amorphous InGaZnO4 (cooled at 270 K/ps), Ga atom (bonded to 5 O; 3.96 Å from the defect) at an O vacancy holding one H (charge -1; as H on metal; the missing O was bonded to 1 In, 1 Ga and 2 Zn; nearest metals Zn at 1.7 Å, Zn at 1.8 Å, Ga at 1.8 Å, In at 2.6 Å and Zn at 3.3 Å) | DFT (r2SCAN) (remark: such values missed their lab check; a learned potential made the glass; it may ionize in a larger cell; metals trap two of the electrons, and in HSE06 such forms are almost never as stable as charge +1) | gallium-71 quadrupolar coupling C_Q -8.3 MHz | EFG tensor asymmetry 0.35